With HSE06 hybrid DFT, we obtain for substitutional H on an O site (H_O) in low-density amorphous InGaZnO4 (5.53 g/cm³) (averaged over 3 sites with Ga1Zn2 surroundings) (remark: a learned potential made the glass; not checked against measurements; leaves out levels buried in the valence band; some of its traps are shallow in r2SCAN, and may ionise in a larger cell) an occupied Kohn-Sham defect level with respect to the conduction band edge, charge -1 of -1.00 eV.
Calculations on V_OH defect (one H inside an O vacancy) in a-In-Ga-Zn-O with In:Ga:Zn = 2:1:2 (site mean) with r2SCAN meta-GGA (remark: a learned potential made the glass; not checked against measurements; leaves out levels buried in the valence band, so may be too shallow; some of its traps are shallow in r2SCAN, and may ionise in a larger cell) yield an occupied Kohn-Sham defect level with respect to the conduction band edge, charge -1 of -0.20 eV.
Calculations on H interstitial defect in amorphous Ga2O3 (site mean) with HSE06 (relaxed in HSE06) (remark: a learned potential made the glass; not checked against measurements; leaves out levels buried in the valence band, so may be too shallow; some of its traps are shallow in r2SCAN, and may ionise in a larger cell) yield a filled Kohn-Sham defect level relative to the conduction band minimum (charge -1, as a hydroxyl beside two trapped electrons) of -2.04 eV.
Calculations on H interstitial in 2:3:1 (In:Ga:Zn) amorphous In-Ga-Zn oxide (site mean) with HSE06 (relaxed in HSE06) (remark: a learned potential made the glass; not checked against measurements; leaves out levels buried in the valence band, so may be too shallow; some of its traps are shallow in r2SCAN, and may ionise in a larger cell) yield a filled Kohn-Sham defect level relative to the conduction band minimum (charge -1, as a hydroxyl beside two trapped electrons) of -1.14 eV.